Computed values

With hybrid DFT (HSE06), we obtain for HgHfN2 (P3m1) a calculated E<sub>g</sub>^dir of 1.367 eV.

Calculations on Br3 Cl3 Ti2 (Amm2, orthorhombic) (under biaxial strain of +3% in the (010) plane) with rev-vdW-DF2 (remark: doubtful: the gap is so narrow that the bands may be crossed or inverted) yield a calculated E<sub>g</sub>^dir of 0.124 eV.

Calculations on Sb1 Se2 (C2/m, monoclinic) (under biaxial strain of +2% in the (001) plane) with r2SCAN50 yield a calculated E<sub>g</sub>^dir of 3.476 eV.

Calculations on Ag1 Cl3 Mg1 (R-3, rhombohedral) with PBE0 yield a calculated E<sub>g</sub>^dir of 5.407 eV.

Calculations on Cs2Ba2PAs (P4mm) with LAK yield a calculated E<sub>g</sub>^dir of 1.361 eV.

With M06-SX, we obtain for MgCN2 (R-3m) a calculated E<sub>g</sub>^dir of 6.123 eV.

Calculations on SnGe2SeTe2 (Cm) (+0.75% uniaxial strain along [010]) with DFT (LDA) yield a calculated E<sub>g</sub>^dir of 0.280 eV.

With LAK, we obtain for Al2 B2 In1 P1 Sb4 (Imm2, orthorhombic) a calculated E<sub>g</sub>^dir of 1.060 eV.

With hybrid DFT (HSE06), we obtain for Cd1 Hg1 Se8 Si2 Tl4 (P-42m, tetragonal) (lattice parameters set to Tl<sub>4</sub>CdHgSi<sub>2</sub>Te<sub>8</sub> values) a calculated E<sub>g</sub>^dir of 1.788 eV and a median of the optical transition energies of 4.886 eV.

With M06, we obtain for Cd1 Hg2 Se5 Zn2 (R3m, rhombohedral) a calculated E<sub>g</sub>^dir of 1.273 eV.

Calculations on S (C2/c, monoclinic) with rev-vdW-DF2 yield a calculated E<sub>g</sub>^dir of 1.310 eV.

With mBEEF, we obtain for CuTePSe (R3m) (remark: doubtful: the gap is so narrow that the bands may be crossed or inverted) a calculated E<sub>g</sub>^dir of 0.094 eV.